{"compound": "ordered MgS0.2Te0.8", "space_group": "I-4m2", "method": "LDA", "energy of formation [eV per atom]": -1.0}
{"compound": "BiGaO3", "space_group": "Cm", "method": "PBEsol", "remark": "without LO-TO splitting", "top optical phonon [cm⁻¹]": 631}